Computed values

* CaCdF4 (space group P4/mmm): LDA calculated minimum direct band gap 4.218 eV
* AuScCl4 (space group C2/m): PBE+D3(BJ) cell volume per atom 26.1 A^3/atom
* ordered Sn0.25Ge0.75Se (space group Pm): rev-vdW-DF2 E_f -0.30 eV atom⁻¹
* ScGaO3 (space group R32): PBEsol (remark: doubtful) directionally averaged hole effective mass (harmonic mean) 1.404 mₑ
* CuSnZn2O4 (space group C2/m): PBE average distance from the Cu site to its 6 nearest neighbors 2.371 Å
* GeSiO4 (space group I41md), +2.25% uniaxial strain along [001]: PET-OMat-S (machine-learned potential) cell volume per atom 8.9 A^3/atom
* TiTaRuAl (space group P4mm): PET-OMat-S (machine-learned potential) compression modulus 155 GPa
* HfNbTi2Si4 (space group Pmmm): PET-OMAD-S (machine-learned potential) compression modulus 138 GPa
* ordered Si0.5Ge0.5 (space group P3m1): HSE06 calculated minimum direct band gap 1.119 eV
* MgCuAl4O8 (space group F-43m): PBE E_f -2.63 eV atom⁻¹
* Nb2O5 (space group Pmmn), -2% uniaxial strain along [001]: PBEsol frequency of the lowest Γ-point optical mode (negative values denote imaginary frequencies) 29.02 1/cm
* SnPbHf2O6 (space group Amm2), +2% equibiaxial strain in (010): PBE effective mass of electrons 0.37 mₑ
* Co2PtPdSi2 (space group P-4m2), +4.5% uniaxial strain along [001]: PET-OMAD-S (machine-learned potential) strain energy per atom 20.86 meV per atom, uniaxial stress (tension positive) 10.70 GPa
* SiO2 (space group I4/mmm), +1.5% biaxial strain in the (001) plane, other dimensions held: PBE calculated VBM–CBM gap 5.15 eV [observed: unstrained SiO2 (quartz, P3121): band gap = 9.0 eV (approximate)]
* WMoSe2Te2 (space group P-6m2), +2.25% strain applied along the [1-100] axis: optB88-vdW frequency of the lowest Γ-point optical mode (negative values denote imaginary frequencies) 19.60 1/cm
* Sr2TiRuO6 (space group P4/mmm): PBE cell volume per atom 12.3 A^3/atom